* (0 0 1) orthorhombic SrBiAs surface (Cmcm), 4.3 Å thick film: optB88-vdW (remark: doubtful) N(E) within ~0.2 eV of E_F 0.966 states/eV per atom
* BaPtZn3 (Cmc21), (010) surface, 12.0 Å film: r2SCAN+D3(BJ)-ATM N(E) within ~0.2 eV of E_F 0.461 states/eV per atom
* rhombohedral Nb2GaC (R-3m): r2SCAN meta-GGA N(E) within ~0.2 eV of E_F 0.433 states/eV per atom, average band velocity magnitude at E_F 5.039 10⁵ m/s
* (11-20) rhombohedral PtPdNi2 surface (R-3m), 4.0 Å thick film: r2SCAN meta-GGA N(E) within ~0.2 eV of E_F 0.944 states/eV per atom, spin polarization ratio near the Fermi energy -59.68 %, maximum site-projected spin moment 1.020 μ_B
* tetragonal Fe3GaAl2 (P4/mmm): HSE06 hybrid DFT N(E) within ~0.2 eV of E_F 0.312 states/eV per atom, spin polarization ratio near the Fermi energy -35.57 %, maximum site-projected spin moment 2.502 μ_B
* (1 0 0) tetragonal MgMnP surface (P4/nmm), 7.4 Å thick film: DFT-LDA N(E) within ~0.2 eV of E_F 0.792 states/eV per atom, spin polarization ratio near the Fermi energy -9.85 %, maximum site-projected spin moment 2.667 μ_B
* hcp Ag (P63/mmc): PBEsol+D3(BJ) N(E) within ~0.2 eV of E_F 0.291 states/eV per atom, average band velocity magnitude at E_F 13.07 10⁵ m/s
* NbWMo, (110) film, about 8 Å thick ({10-10} on the underlying hexagonal axes): DFT (PBEsol) N(E) within ~0.2 eV of E_F 0.906 states/eV per atom
* (1 1 0) orthorhombic Sr2Zn3 surface (Cmce), 7.4 Å thick film: DFT-LDA N(E) within ~0.2 eV of E_F 0.732 states/eV per atom
* monoclinic Hf2Ni2Zn3 (C2/m): HISS+SOC N(E) within ~0.2 eV of E_F 0.382 states/eV per atom
* (0 1 0) orthorhombic Sc3As2S surface (Immm), 5.3 Å thick film: MS-PBEl N(E) within ~0.2 eV of E_F 0.357 states/eV per atom
* (0 1 0) orthorhombic Rh5Si3 surface (Pbam), 10.1 Å thick film: DFT (PBEsol) N(E) within ~0.2 eV of E_F 0.603 states/eV per atom